pair of neutral Ga and Pt atoms in vacuum, lowest electronic state found, classical scattering, repulsive part of the potential, vs. center-of-mass energy; scalar-relativistic r2SCAN (remark: not checked against measurements); MTCS at 100 eV: 4.58 Å²; MTCS at 300 eV: 2.99 Å²; MTCS at 1000 eV: 1.70 Å²; MTCS at 3000 eV: 0.953 Å²
hydrogenated amorphous silicon carbonitride (a-SiCN:H, 39 at.% H, Si36N22C28H54 cell), reaction Si-C + H2O → Si-OH + H-C of one molecule with one Si-C bond, one bond chosen as representative, 1.9 Å long, coordination 1 N + 3 C at the attacked Si and 1 H + 3 Si at the leaving C, angles to the bond at that C 104°, 110°, 121°; r2SCAN on r2SCAN+rVV10 geometries (remark: barely checked against measurements; the glass is a bond-switching model; probably about 0.2 eV too low, to judge by coupled cluster on molecules); E(TS) − E(free molecule) − E(empty glass): 2.31 eV; transition-state energy above the molecule's lowest state beside the bond: 2.09 eV
reaction Ru(dmpd)* → Ru(CH3C(CH)CHC(CH2)CH3)* + H* on Ru(0001), dmpd: 2,4-dimethylpentadienyl; r2SCAN+rVV10//rev-vdW-DF2 (remark: this method puts whole depositions too far uphill); energy change of the surface reaction, each species adsorbed on its own: -0.34 eV
W in place of one Mo atom 2.4 Å below the Si-terminated hexagonal MoSi2(10-11) surface; BEEF-vdW on rescaled rev-vdW-DF2 geometries (remark: the same calculation in rev-vdW-DF2 missed its lab check on pure metals); W_Mo defect formation energy with chemical potentials from solid W and solid Mo: 0.53 eV; energy of the impurity at this site relative to the same kind of site 4.6 Å deep (negative means more stable here): 0.03 eV
molybdenite (molybdenum(IV) sulfide) [No. 194], Ge substitutional on Mo; HSE06; zero-phonon transition energy for hole capture by the q = -2 defect: 0.84 eV; structural relaxation energy after a defect of charge -2 captures a hole: 0.05 eV; peak photon energy emitted if hole capture by the -2 charge state is radiative: 0.79 eV; emission FWHM at 300 K for hole capture in charge state -2: 0.12 eV
In2O3 in the amorphous state, O atom (bonded to 4 In at 2.11 to 2.18 Å), defect-free, melt-quenched sample 1; r2SCAN with semicore states (remark: such values missed their lab check; a learned potential made the glass); ¹⁷O C_Q: 3.07 MHz
single Zr atom on Se-deficient freestanding monolayer 1T-PtSe2, one Se atom removed from the top surface, transition-state structure for through-plane migration across the sheet; r2SCAN+rVV10 (remark: the spin state depends on the k-mesh); Hirshfeld-partitioned spin magnetization on Zr: 0.04 Bohr magnetons; total spin moment M_tot: 2 Bohr magnetons
Ti3AlC(001)/amorphous HfO2/Ti3AlC(001), Al atom (bonded to 8 Ti at 2.75 to 3.11 Å and 2 Hf at 3.01 to 3.22 Å; in the electrode's outer plane) in a stack; LAK ΔSCF on r2SCAN geometries (remark: atoms' shifts narrowly missed their lab check; one small model of the interface; the stack's own moments are left out; the frozen core made Al's shifts 12% off in test molecules); E_B(Al 2p) − mean E_B(Al 2p, electrode interior): -0.28 eV
gaseous 1,3-diisopropyltriazene (Htriaz), C atom (bonded to 3 H and C; C-C 1.53 Å; one of 2 alike), in the isolated-molecule limit; r2SCAN+rVV10; C–H bond length: 1.09 Å
β-Ga2O3 [C2/m], F on O's site next to interstitial H, in its lowest form at each charge; DD-r2SCAN (remark: the pair may not be bound; not checked against measurements); trace of the relaxation volume tensor for q = +2, E_F at the VBM: 4.0 Å³; relaxation volume at charge +2, Fermi level at the bottom of the conduction band: 18.3 Å³; linear strain dependence of the formation energy under in-plane biaxial tension on (001), defect charge +2, Fermi level pinned at the valence band edge: -60 meV/%; strain derivative of the defect formation energy under uniaxial tension along [100], charge state +2, Fermi level at the VBM: -3 meV/%
loss of Cl⁻ from SiCl2(NH2)2 on gas-phase electron attachment to leave neutral SiCl(NH2)2; CCSD(T)//ωB97X-D3(BJ) (remark: not checked against measurements); reaction threshold energy from thermochemistry at 0 K: 1.43 eV
amorphous 2:1:1 indium-gallium-zinc oxide, O atom (bonded to 2 In and 1 Ga; 3.74 Å from the defect) at interstitial H (charge -1; as a hydroxyl; nearest metals Ga at 2.3 Å, Zn at 2.5 Å, In at 2.7 Å, In at 2.8 Å and Zn at 2.8 Å); r2SCAN (remark: such values missed their lab check; a learned potential made the glass; it may ionize in a larger cell; metals trap two of the electrons, and in HSE06 such forms are almost never as stable as charge +1; includes a lasting rearrangement of the glass); ¹⁷O C_Q: 4.26 MHz; η (EFG): 0.42
near-interface V_N, Si3N4 on the polar faces of GaN, 6.0 Å into the GaN from interface 2, the N face, (000-1), of GaN against Si3N4, total charge +2, reaction: H in the N vacancy → the vacancy + H on a nearby anion; HISS + transition-state theory with a kT/h prefactor (remark: one path at one site in one model; not checked against measurements); order of magnitude, log10(k/s⁻¹), of the forward rate with zero-point vibrational energy correction at 125 °C: -19.7; order of magnitude, log10(k/s⁻¹), of the forward rate with zero-point vibrational energy correction at 400 °C: -6.1
t-phase Hf0.5Zr0.5O2 (P42/nmc) with 3.12% Ba (cation-site basis) and 1.56% compensating O vacancies (O-site basis), on a (001) polar-phase template at +2% epitaxial strain, in its own energetically favored orientation, one Zr16Hf15BaO63 quasirandom configuration; r2SCAN+rVV10 (remark: the tetragonal cell is distorted, and is tetragonal only on average); ECN of O: 3.1; mean bond length of oxygen atoms: 2.134 Å
silicon carbide [No. 186], Si knock-on, 4H, [-0.2 -0.8 1 0.35] PKA from one of the symmetry-inequivalent sites, CN = 4 (C), 192-atom box, 0 K, E_PKA = 67.5 eV, 54° off a NN direction, impact parameter b = 0.7 Å for Si at 4.3 Å downrange, single run; PBEsol on r2SCAN geometries (remark: not checked against measurements); maximum potential energy along the trajectory relative to the perfect crystal: 50.43 eV
TiO2 in the rutile structure with Al on 2 of the Ti sites and 1 O site left vacant in 8 formula units, epitaxial (100) film at a biaxial strain of -1%, most stable of the arrangements tested, P1 structure, in the ideal rutile frame; LDA (remark: the same calculation in r2SCAN+rVV10 missed its lab check; r2SCAN+rVV10 missed a lab check of how strain shifts anatase's soft mode; undoped rutile TiO2 comes out much too soft); soft-mode frequency along the a axis: 121 cm^-1; frequency of the soft mode polarized along b: 121 cm^-1; soft-mode wavenumber along c: 162 cm^-1; soft-mode fraction of the ionic dielectric constant along a: 0.12; fraction of the b-axis ionic permittivity due to the soft mode: 0.11; soft-mode dielectric strength normalised to the sum over all polar phonons (E ∥ c): 0.49
gaseous SnMe3(OSiH3)⁺, doublet, cation of: trimethyl(siloxo)tin; ωB97X-D3(BJ); maximum Hirshfeld α − β electron population of any one Me ligand: 0.71; Hirshfeld spin population on the siloxo ligand: 0.07
reaction Mo((CH3)3CN)2* + O* → Mo(CH3C(CH2)(CH3)N)((CH3)3CN)* + OH* on Mo(110); r2SCAN+rVV10//rev-vdW-DF2 (remark: this method puts whole depositions too far uphill; a ligand is bound by another atom than usual); energy change of the surface reaction, each species adsorbed on its own: 0.42 eV
sinoite (disilicon dinitride oxide), Cr substitutional on Si, global-minimum configuration found for each charge state; HSE06 (remark: the supercell may bias an open shell's anisotropy; not checked against measurements); E_f(strained) − E_f(unstrained) for q = -1 at E_F = E_VBM, hydrostatic ΔV/V_0 = -1.5%: 141 meV; E_f(strained) − E_f(unstrained) for q = -1 at E_F = E_VBM, hydrostatic ΔV/V_0 = +1.5%: -145 meV; change in defect formation energy at -2% biaxial strain in the (001) plane for charge state -1, with the Fermi level at the VBM: 332 meV; change in defect formation energy at +2% biaxial strain in the (001) plane for charge state -1, with the Fermi level at the VBM: -405 meV; ΔE_f (q = -1, E_F = E_VBM) at -1% strain under uniaxial stress along [100]: 97 meV; ΔE_f (q = -1, E_F = E_VBM) at +1% strain under uniaxial stress along [100]: -111 meV
gas-phase dissociation AlMe2(CH2SiMe3)⁺ → AlMe(CH2SiMe3)⁺ (rearranged) + CH3; ωB97M-V//ωB97X-D3(BJ) (remark: not checked against measurements); dissociation energy D_0: 0.95 eV
the gas-phase dissociative ionization e⁻ + TiFCl2 → TiFCl⁺ + Cl + 2 e⁻; ωB97M-V//ωB97X-D3(BJ) (remark: not checked against measurements); reaction threshold energy from thermochemistry at 0 K: 12.58 eV
hafnium dioxide [No. 29], Si substitutional on O, site 4a, local environment Hf: 3, O: 1, mean bond length at the site 2.21 Å; HSE06 (remark: the host's gap may be too narrow); E(2+/0) - E_VBM: 4.02 eV; E_CBM - E(2+/0): 2.06 eV; E(0/2−) - E_VBM: 4.69 eV; E_CBM - E(0/2−): 1.38 eV
cleavage of the Si–N bond by H3PO4 in water for the Si(NH2)3-N(CH3)SiH3 cluster model of SiCN, 3 additional explicit H₂O, etchant at 1 mol L⁻¹, alternative pathway (associative) rather than the lowest found; r2SCAN-D4/SMD//B3LYP-D4 (remark: this method missed its lab check; ωB97M-V's Si-N barriers are far below those from measured etch rates); Gibbs free energy barrier at 25 °C (largest rise from the reactants or any preceding minimum): 29.0 kJ mol⁻¹
a-Al2O3 (7.2 OH/nm²), reaction [C6H5N]H* + HfCl4 → [C6H5N]HfCl3* + HCl at a full inhibitor layer of aniline (bound by aniline + OH* → C6H6N* + H2O; 4.5 per nm²), less one molecule per cell,, 1.11 nm² periodic slab model; rev-vdW-DF2//r2SCAN+rVV10 (remark: not checked against measurements; one patch of a glass that a learned potential made; the slab has a lower form); E_TS relative to the separated reactants: 0.54 eV; activation energy E_a referenced to the adsorbed state: 1.64 eV; reaction energy from the separated reactants to the adsorbed products: 0.23 eV; overall energy change of reaction from isolated reactants to isolated products: -0.21 eV
Al(CH3)Cp adsorbed on Al/Sc-terminated Al3Sc(111); rev-vdW-DF2; total net Bader charge summed over the adsorbate atoms: -0.46 e; ΔΦ upon adsorption (1 adsorbate per 1.16 nm²): -0.41 eV; highest harmonic wavenumber of the adsorbate: 3131 cm^-1
an O vacancy near the interface of amorphous HfO2 on amorphous InGaZnO4, 0.7 Å into the amorphous HfO2 from interface 2, total charge +2, reaction: H in the O vacancy + H on a nearby anion → the vacancy + H2; HSE06 (remark: one path at one site in one model; the reactants have a lower arrangement; not checked against measurements); E_TS − E_IS: 0.46 eV; ΔE_rxn: 0.14 eV
amorphous 1:3:6 indium-gallium-zinc oxide, O atom (neighbours Zn at 1.89 Å (which has 4 O), Ga at 1.93 Å (3 O), Zn at 2.10 Å (4 O), Zn at 2.11 Å (5 O); 3.66 Å from the defect) at an O vacancy holding one H (charge 0; as H on metal; the missing O was bonded to 2 Ga and 1 Zn; nearest metals Ga at 1.8 Å, Zn at 2.0 Å, Ga at 2.4 Å, Zn at 2.5 Å and Zn at 3.1 Å); LAK on r2SCAN geometries (remark: a learned potential made the glass; it may ionize in a larger cell; this form is never the stable one in HSE06); s-projected atomic spin population (PAW sphere): 0.006 electrons; atomic p spin population (PAW sphere): 0.064 electrons
gas-phase dissociative attachment (e + Al(NCO) → NCO + Al⁻); CCSD(T)//ωB97X-D3(BJ) (remark: not checked against measurements); reaction threshold energy from thermochemistry at 0 K: 4.86 eV
gaseous SiF3(NH2)⁺, doublet, cation of: aminotrifluorosilane; ωB97X-D3(BJ); Si–F distance (center to ligand): 1.547 Å; distance between the silicon and nitrogen atoms: 1.850 Å; θ(F–Si–F): 115 degrees; F-Si-N bond angle: 103 degrees
a C dangling bond (backed by three Si) near the interface of SiO2 on the polar faces of 4H-SiC, 0.8 Å into the 4H-SiC from interface 2, the C face, (000-1), of 4H-SiC against SiO2, total charge 0, reaction: C• + HF → C-F + H; HISS (remark: one path at one site in one model; not checked against measurements); E_TS − E_IS: 3.62 eV; backward barrier: 1.00 eV; ΔE_rxn: 2.62 eV
reaction Rh(acac)(CO)2* → Rh(CH3C(O)CHC(CH2)O)(CO)2* + H* on Rh(111) precovered with 3.8 NH per nm², 1.57 nm² cell, acac: acetylacetonate; harmonic transition-state theory on RPBE//rev-vdW-DF2 (remark: may be too fast, as any rise to the separated fragments isn't counted); log10 k_fwd (s⁻¹) at 200 °C: 7.4; log10 k_fwd (s⁻¹) at 300 °C: 8.3; log10 k_fwd (s⁻¹) at 400 °C: 8.9; decadic logarithm of the reactive sticking coefficient at 300 °C in the absence of blocking by the layer: -9.0
free-standing (-111) slab of monoclinic (P21/c) ZrO2 with 5 cation layers, -1.5% in-plane biaxial strain, unpassivated; r2SCAN+rVV10 (remark: not checked against measurements); ECN of cation layer 1 from each surface, averaged over the two sides: 5.8; ECN of cation layer 2 from each surface, averaged over the two sides: 6.8; ECN of cation layer 3 from each surface, averaged over the two sides: 6.8